CaZnO<sub>2</sub> (space group R3m), R3m site ordering, fraction of unlike pairs = 38%
functional: LDA
electron effective mass: 0.38 m_e

AuNi<sub>6</sub>Al (space group P4/mmm)
functional: PBEsol
formation energy: -0.16 eV/atom

Mg<sub>2</sub>GeCoO<sub>4</sub> (space group R3m)
functional: PBE
density: 4.824 g/cm³
mean distance to the nearest neighbour: 2.157 Å
lattice constant a: 3.062 Å
lattice constant c: 31.06 Å
mean distance from the Co site to its 6 nearest neighbours: 2.153 Å

Sr<sub>2</sub>GaSbO<sub>6</sub> (space group P4/mmm), lattice fixed to that of Ba<sub>2</sub>GaSbO<sub>6</sub>
functional: MACE-MPA-0 (machine-learned potential)
shear modulus (Hill average): 65.09 GPa
Young's modulus (Hill average): 158.2 GPa
elastic constant C11: 200.6 GPa
elastic constant C12: 53.96 GPa
elastic constant C13: 53.04 GPa
elastic constant C33: 130.0 GPa